Simulation summary

Li9Si2B2 [P-3m1, trigonal]; GGA-PBE; ΔHf -0.1 eV atom⁻¹
Sr(OH)F [Cm, monoclinic]; r2SCAN+rVV10; ΔHf -2.8 eV atom⁻¹
Au5S2Br [Imma, orthorhombic]; r2SCAN+rVV10; ΔHf 0.0 eV atom⁻¹
orthorhombic GeS [Pnma, orthorhombic]; rev-vdW-DF2; ΔHf -0.3 eV atom⁻¹; vs measured: formation enthalpy = -69 kJ/mol (orthorhombic)
Mn2IrBe3 [P63/mmc, hexagonal]; r²SCAN; ΔHf -0.4 eV atom⁻¹
CsCr3As3 [P21/m], no spin; r²SCAN; ΔHf -0.2 eV atom⁻¹
MnO(OH) [Pc, monoclinic]; r2SCAN+U; ΔHf -1.7 eV atom⁻¹; vs measured: MnO(OH) (monoclinic, P21/c): formation enthalpy = -577 kJ/mol (298 K)
TaIrSi [F-43m, cubic]; GGA-PBE; ΔHf -0.7 eV atom⁻¹
B4CS4 [I-4, tetragonal]; r²SCAN; ΔHf -0.3 eV atom⁻¹
Cu2Sb [Fm-3m, cubic]; r2SCAN+rVV10; ΔHf 0.2 eV atom⁻¹; vs measured: Cu2Sb (γ, P4/nmm): formation enthalpy = -12.6 kJ/mol, or -0.0435 eV/atom
K2Lu2CuO5 [P-3m1, trigonal]; r2SCAN+rVV10; ΔHf -2.5 eV atom⁻¹
scheelite-type YCrO4; r²SCAN; ΔHf -2.8 eV atom⁻¹
LiSnSe2 [R-3m, rhombohedral]; r2SCAN+rVV10; ΔHf -0.8 eV atom⁻¹
AgTiCl6 [P-1]; r2SCAN+U+rVV10; ΔHf -1.2 eV atom⁻¹
cubic K2CrF6; r2SCAN+U; ΔHf -3.0 eV atom⁻¹
Pb3V2O8 [C2]; GGA-PBE; ΔHf -1.9 eV atom⁻¹; vs measured: Pb3V2O8 (P21/c): formation enthalpy = -2374 kJ/mol, or -1.893 eV/atom (298 K)
CdFeO2 [C2/m, monoclinic]; r2SCAN+U; ΔHf -1.3 eV atom⁻¹
NiAlP [Pnma, orthorhombic]; GGA-PBE; ΔHf -0.5 eV atom⁻¹
FeOsO4 [P2/c, monoclinic]; r2SCAN+U; ΔHf -1.3 eV atom⁻¹
K2Mn2OS2 [I4/mmm, tetragonal]; r2SCAN+rVV10; ΔHf -1.5 eV atom⁻¹
NaLi2AsO4 [Pmn21, orthorhombic]; r²SCAN; ΔHf -2.0 eV atom⁻¹
CaCu2In [R-3m]; r²SCAN; ΔHf -0.2 eV atom⁻¹
ZrNi12B6 [R-3m, rhombohedral]; GGA-PBE; ΔHf -0.3 eV atom⁻¹
BaSr3SiI4 [C2/m, monoclinic]; r2SCAN+rVV10; ΔHf -1.5 eV atom⁻¹
BP2 [Cmc21, orthorhombic]; r2SCAN+rVV10; ΔHf -0.3 eV atom⁻¹
Pb2Nb3O9 [P4/mmm, tetragonal]; r²SCAN; ΔHf -2.5 eV atom⁻¹
Ti3Pt3Al2 [Cmcm, orthorhombic]; r²SCAN; ΔHf -0.9 eV atom⁻¹
BaNiRh3O8 [R-3m, rhombohedral]; r2SCAN+U; ΔHf -1.4 eV atom⁻¹
La3Tl5 [Cmcm]; GGA-PBE; ΔHf -0.4 eV atom⁻¹
TlOH [R-3m, rhombohedral]; rev-vdW-DF2; ΔHf -0.8 eV atom⁻¹; vs measured: TlOH (phase not stated): formation enthalpy = -238.9 kJ/mol (298 K)
KInBr2 [Pnma, orthorhombic]; r2SCAN+rVV10; ΔHf -1.3 eV atom⁻¹
MnGeTe2 [P4/nmm]; r2SCAN+rVV10; ΔHf -0.3 eV atom⁻¹